Calculated properties

Within MACE-MPA-0 (machine-learned potential), Pd2In3 in P-3m1, trigonal (uniaxial strain ∥ [0001]: +2.4%, transverse dimensions constant) (remark: without LO-TO splitting) is found to have a highest optical phonon frequency at Γ of 147 1/cm.

Within evGW0@r2SCAN, MgZn5CdTe7 in Cm is found to have a calculated bandgap of 2.4 eV.

CsK2YNb2O8 in P-3m1, trigonal was studied in r2SCAN, where its formation energy per atom equals -2.9 eV per atom.

Within mBJ, LiLu2TaO6 in P21/c (on the lattice of LiLa2TaO6) is found to have a calculated bandgap of 5.4 eV.

Co2PdPtNi8 in C2/m was studied in rVV10, where its net spin moment equals 0.8 μ_B/atom.

Ge8S3Se4Te in R3m was studied in PBE0, where its calculated bandgap equals 0.9 eV.

LiLa2TaO6 in P21/c was studied in r2SCAN, where its average volume per atom equals 13 Å3/atom.

MgIn2HfO6 in R3, rhombohedral (uniaxial strain ∥ [11-20]: -4.5%, transverse dimensions constant) was studied in HSEsol, where its calculated bandgap equals 4.3 eV.

Within BEEF-vdW, Rh2ZnAl in P4/mmm, tetragonal is found to have a formation energy per atom of -0.8 eV per atom.

Sr2Ca4TeSeS4 in C2 was studied in PBEsol, where its average volume per atom equals 26 Å3/atom.

Within MACE-MPA-0 (machine-learned potential), ordered W0.25Mo0.75C in Pmm2, orthorhombic is found to have a lowest optical-branch frequency at the BZ center (negative for an imaginary mode) of 134.8 1/cm.

Within PBEsol, ordered MnCo2In2.5Ga0.5 in I4/mmm, tetragonal is found to have a ΔE_mix vs. P4/mmm MnCo2Ga3 and P4/mmm MnCo2In3 of 17.04 meV/atom, a ν_VRH of 0.299, a longitudinal wave velocity of the polycrystalline aggregate of 4.695 km s⁻¹, a shear sound speed (polycrystalline) of 2.514 km s⁻¹ and a Θ_D (elastic) of 341.3 K.